We ran r2SCAN on monoclinic Hf6Al3C2N (space group C2/m, monoclinic) and found that its mean distance from N to its 6 nearest neighbours is 2.253 Å and its mean distance from C to its 6 nearest neighbours is 2.255 Å.

We ran PBEsol on MoFe5 (space group C2/m) (on the lattice of MoCr5) and found that its mean distance to the nearest neighbour is 2.466 Å and its mean distance from the Fe site to its first shell of neighbours is 2.633 Å.